Computed values

| formula | symmetry | case | theory | remark | result |
|---|---|---|---|---|---|
| TaNbPd | P4/nmm | - | DFT-HSE06 | - | mean density of states in a window of roughly ±0.2 eV centred on E$_{F}$ 0.569 states/eV per atom |
| Cs$_{4}$RbKAs$_{2}$ | P-6m2 | - | vdW-DF3-opt2 | - | mean density of states in a window of roughly ±0.2 eV centred on E$_{F}$ 0.529 states/eV per atom |
| Ba2CoOsO6 | Fm-3m | - | DFT (LDA) | - | mean density of states in a window of roughly ±0.2 eV centred on E$_{F}$ 0.829 states/eV per atom; spin polarization near the Fermi level 21.25 %; max. atomic spin moment m$_{s}$ 2.547 μB |
| Fe$_{2}$Pt | P-3m1 | - | DFT-HSE06 | - | mean density of states in a window of roughly ±0.2 eV centred on E$_{F}$ 0.383 states/eV per atom; spin polarization near the Fermi level -36.16 %; max. atomic spin moment m$_{s}$ 3.491 μB |
| Ti4CuRh | P4/mmm | - | DFT-PBEsol | - | mean density of states in a window of roughly ±0.2 eV centred on E$_{F}$ 0.581 states/eV per atom |
| TiRuAl$_{5}$ | P4/mmm | -2% biaxial strain parallel to (001) | DFT-r2SCAN | - | mean density of states in a window of roughly ±0.2 eV centred on E$_{F}$ 0.353 states/eV per atom; strain energy per atom 9.251 meV/atom; mean in-plane normal stress in the tension-positive convention -4.694 GPa |
| CoCuAg | I4mm | 8 GPa | DFT-r2SCAN | - | mean density of states in a window of roughly ±0.2 eV centred on E$_{F}$ 0.693 states/eV per atom; average electron speed at the Fermi level 4.046 10⁵ m/s; spin polarization near the Fermi level -60.89 %; max. atomic spin moment m$_{s}$ 1.926 μB |
| Y$_{4}$FeZn$_{3}$ | P4/mmm | - | DFT-r2SCAN | - | mean density of states in a window of roughly ±0.2 eV centred on E$_{F}$ 1.004 states/eV per atom; spin polarization near the Fermi level -33.30 %; max. atomic spin moment m$_{s}$ 2.811 μB |
| Ru7In3 | C2/m | - | DFT-HSE06 | - | mean density of states in a window of roughly ±0.2 eV centred on E$_{F}$ 0.500 states/eV per atom |
| PrCoSi | P4/nmm | - | DFT-HSE06 | doubtful: the cells may be in different spin or electronic states, so their differences needn't come from the stated change | mean density of states in a window of roughly ±0.2 eV centred on E$_{F}$ 0.306 states/eV per atom; spin polarization near the Fermi level 24.18 % |
| Mo3Rh2Cu3 | R32 | - | DFT (LDA) | - | mean density of states in a window of roughly ±0.2 eV centred on E$_{F}$ 0.767 states/eV per atom |
| Pd$_{5}$Cu$_{3}$ | P4/mmm | with the lattice vectors of Au$_{5}$Cu$_{3}$ | DFT-r2SCAN | - | mean density of states in a window of roughly ±0.2 eV centred on E$_{F}$ 0.990 states/eV per atom; VRH shear modulus G 34.15 GPa; E$_{Hill}$ 90.93 GPa; elastic stiffness coefficient c$_{11}$ 138.9 GPa; elastic stiffness coefficient c$_{12}$ 54.50 GPa; elastic stiffness coefficient c$_{13}$ 79.02 GPa |
| CsCl-type LaSb | Pm-3m | - | DFT (LDA) | - | mean density of states in a window of roughly ±0.2 eV centred on E$_{F}$ 0.825 states/eV per atom; average electron speed at the Fermi level 3.467 10⁵ m/s |
| TiTa | Pmmn | on the lattice of TiMo | DFT-r2SCAN | - | mean density of states in a window of roughly ±0.2 eV centred on E$_{F}$ 1.319 states/eV per atom; VRH shear modulus G 42.89 GPa; E$_{Hill}$ 120.2 GPa; Poisson's ratio (Voigt–Reuss–Hill average) 0.402; longitudinal wave speed c$_{L}$ in a polycrystal 4.703 km s⁻¹; transverse elastic wave velocity in the polycrystal 1.906 km s⁻¹ |
| TlGeTe$_{3}$ | P2$_{1}$/m | - | DFT-r2SCAN | - | mean density of states in a window of roughly ±0.2 eV centred on E$_{F}$ 0.370 states/eV per atom |
| NbTaIr6 | P-6m2 | - | DFT-r2SCAN | - | mean density of states in a window of roughly ±0.2 eV centred on E$_{F}$ 0.349 states/eV per atom |
| Pd$_{6}$Se | R-3m | with the lattice vectors of Pd$_{6}$Te | SCAN | - | mean density of states in a window of roughly ±0.2 eV centred on E$_{F}$ 0.797 states/eV per atom |
| BaYCo$_{4}$P$_{4}$ | P4/mmm | 3 GPa | DFT (LDA) | - | mean density of states in a window of roughly ±0.2 eV centred on E$_{F}$ 0.747 states/eV per atom |
| YGaSn | P6/mmm | - | AM05 | - | mean density of states in a window of roughly ±0.2 eV centred on E$_{F}$ 0.458 states/eV per atom |
| Mg$_{2}$Pd$_{6}$B | Fm-3m | - | TPSS | - | mean density of states in a window of roughly ±0.2 eV centred on E$_{F}$ 0.348 states/eV per atom |
| TiSe2 | P63/mmc | - | DFT (LDA) | - | mean density of states in a window of roughly ±0.2 eV centred on E$_{F}$ 0.408 states/eV per atom |
| Sc4BiSe3 | Pmmm | +2.4% uniaxial strain along [010] | PBEsol+SOC | - | mean density of states in a window of roughly ±0.2 eV centred on E$_{F}$ 0.598 states/eV per atom |
| Ti$_{3}$MoRu$_{2}$ | P4/mmm | - | DFT-HSE06 | - | mean density of states in a window of roughly ±0.2 eV centred on E$_{F}$ 0.475 states/eV per atom |
| Cu$_{3}$AuSn$_{6}$ | R-3m | -3% [0001] uniaxial strain | r2SCAN+SOC | - | mean density of states in a window of roughly ±0.2 eV centred on E$_{F}$ 0.371 states/eV per atom; strain energy per atom 5.007 meV/atom; uniaxial stress (tension positive) -2.464 GPa |